DFT results

Compound; Space group; Case; Functional; Remark; Result
MoMnCo6; Pmm2; -; r2SCAN + SOC; -; "Mo orbital moment for magnetization along the b axis -0.005 μ_B; Mn orbital moment for magnetization along the b axis 0.022 μ_B; Mo orbital moment for magnetization along the a axis -0.007 μ_B; Mn orbital moment for magnetization along the a axis 0.018 μ_B"
Rh2S3; Pbcn; -; r2SCAN + SOC; The undoped crystal's own electrons and holes change the coefficient by 10 μV/K or more up to 10¹⁹ per cm³ at 600 K and up to 10²⁰ at 900 K, and the second set's often at heavier doping and lower temperature too. Those values hang on the gap, and on giving electrons and holes the same relaxation time. r2SCAN usually makes a gap too narrow; Seebeck coefficient along b at zero doping and T = 900 K -10 uV/K
Ca4SnSe5; C2/m; electrons as charge carriers; HSE06 + SOC; -; maximum PF/τ at 600 K with a Seebeck coefficient of at least 100 μV/K in magnitude 31 ×10¹⁰ W/(m K² s)
CaNi2Ir3; P6/mmm; 193Ir Mössbauer spectrum; r²SCAN; -; "Ir quadrupole splitting -2.65 mm/s; Vzz(Ir) -17.1 ×10²¹ V/m²; ηQ(Ir) 0.15"
Ba3Au2Bi2; C2/m; -; r2SCAN+rVV10; -; "Vzz(Au) 37.2 ×10²¹ V/m²; ηQ(Au) 0.12; Au quadrupolar coupling magnitude 492 MHz; max. NQR freq. (Au) 247 MHz"
In9Ga2Bi; P4/mmm; -; r²SCAN; -; E above hull 87 meV per atom
InGa7O12; P-1; Mg on In's site, in the growth that favours it most; r2SCAN with HSE06 band edges; further charges may be stable; energy of defect formation with the Fermi level at the gap centre 1.11 eV
La2ScInO6; P21/c; free holes; HSE06 + SOC; -; "peak relaxation-time-normalized power factor at 300 K 9.3 ×10¹⁰ W/(m K² s); peak relaxation-time-normalized power factor at 600 K 19 ×10¹⁰ W/(m K² s); peak relaxation-time-normalized power factor at 900 K 25 ×10¹⁰ W/(m K² s)"
NbNi9Cu2; P4/mmm; -; r2SCAN + SOC; -; "magnetocrystalline anisotropy K 0.29 MJ/m³; magnetocrystalline anisotropy (MCA) 0.061 meV per magnetic atom; μ₀H_a 2.5 T"
La4AgAl; P21/m; -; r²SCAN; -; "elastic stiffness C44 12.8 GPa; elastic stiffness C25 2.9 GPa"
Ni3VTe4; P-43m; -; r²SCAN; -; T_Curie 211 K
Ba3Au2Sn3; Cmcm; -; r²SCAN; -; "Vzz(Au) 39.2 ×10²¹ V/m²; ηQ(Au) 0.34; Au quadrupolar coupling magnitude 518 MHz; max. NQR freq. (Au) 264 MHz"
Fe3Pt; Cmcm; -; r2SCAN + SOC; -; "Pt orbital moment for magnetization along the b axis 0.122 μ_B; orbital moment μL of Pt for spins parallel to the c axis 0.116 μ_B"
YInSe2; R-3m; electrons; HSE06 + SOC; -; "S (600 K, doping 1e+18 cm⁻³) -731 uV/K; S (600 K, doping 1e+19 cm⁻³) -533 uV/K; S (600 K, doping 1e+20 cm⁻³) -337 uV/K; S (600 K, doping 1e+21 cm⁻³) -154 uV/K"
Sc2Fe; I4/mmm; -; r²SCAN; -; elastic stiffness C12 15.4 GPa
SrCoIrGe2; I-4m2; Mössbauer hyperfine parameters of 193Ir; r²SCAN; -; "Ir quadrupole splitting 0.45 mm/s; Vzz(Ir) 2.86 ×10²¹ V/m²; ηQ(Ir) 0.30"